CN* on Si-terminated IrSi(011) (axis setting b < a < c), 1.57 nm² surface supercell | rev-vdW-DF2 | φ (coverage 10.2 nm⁻²) 9.16 eV | average Bader charge per adsorbate at a coverage of 10.2 nm⁻² -0.56 e
amorphous indium gallium zinc oxide with an atomic ratio of In:Ga:Zn = 10:1:1, In atom (with a share of the trapped electrons; neighbours O at 2.09, 2.15, 2.34 and 2.37 Å; nearest metal Zn at 3.14 Å; 1.75 Å from the defect) at an O vacancy (charge 0; the missing O was bonded to 2 In and 1 Zn; nearest metals In at 1.7 Å, In at 1.9 Å, Zn at 2.1 Å, In at 3.4 Å and In at 3.5 Å) | DFT (r2SCAN) (remark: a learned potential made the glass; it may ionize in a larger cell) | increase in s-electron count within the atomic sphere relative to the same atom without the defect 0.10
cubic rocksalt (B1) GaN with 41.7% indium substitution on the cation sublattice, zero pressure, one Ga28In20N48 SQS | r2SCAN+rVV10 (remark: the same calculation in HSE06 missed its lab check) | theoretical E_gap (counting any defect levels) 1.22 eV
AlN(10-10), with one NH2 on each top Al and one H on each top N, band of the N-H stretch of weakly hydrogen-bonded NH bonded to three Al (one mode per cell) at the reacting site before the step N-H* + Hf(NEtMe)4 → N-Hf(NEtMe)3* + HNEtMe, 0.9 nm² cell | DFT (PBEsol) (remark: not checked against measurements) | absolute IR intensity A per cell (E-field perpendicular to the surface) 23 km/mol
gas-phase reaction ZnCl(NHiPr) → ZnCl + NHiPr | CCSD(T)//PBE0-D3(BJ) (remark: not checked against measurements) | BDE at 298 K 337.4 kJ/mol
MoP4 in No. 15, relaxed using the r2SCAN functional, a the shortest axis and b the longest | PBEsol + Boltzmann transport with a constant mean free path (remark: not checked against measurements) | three-axis-averaged transverse orbital Δρ/ρ(0) at Bℓ = 100 T nm (ℓ the mean free path) 2.6 % | three-axis-averaged transverse orbital Δρ/ρ(0) at Bℓ = 1000 T nm (ℓ the mean free path) 130 % | three-axis-averaged longitudinal orbital magnetoresistance at Bλ = 100 T·nm 0.59 % | three-axis-averaged longitudinal orbital magnetoresistance at Bλ = 1000 T·nm 9.0 %
first transition state in the aqueous cleavage of the Si-N bond of Si(NHSiH3)2(NH2)-NHSiH3 (a cluster model of silicon nitride) by water, 3 further explicit waters, in pure water, associative path; at this point: Si-O forms | ωB97M-V/SMD//B3LYP-D4 | WBI(Si–N_leaving) 0.82 | IAO charge on the central Si atom 1.73 e | IAO atomic charge on the departing N atom -1.17 e | WBI of the forming Si–O bond 0.17
amorphous In-Ga-Zn oxide (In:Ga:Zn = 1:3:2), O atom (bonded to 2 Ga and 1 Zn; 2.91 Å from the defect) at interstitial H (charge -1; as H on metal; nearest metals Zn at 1.7 Å, Zn at 1.7 Å, Zn at 2.4 Å, Zn at 3.1 Å and In at 3.1 Å) | HSE06 on r2SCAN geometries (remark: such values missed their lab check; a learned potential made the glass; usually not the lowest form at this charge) | ¹⁷O quadrupole coupling constant (C_Q) 5.47 MHz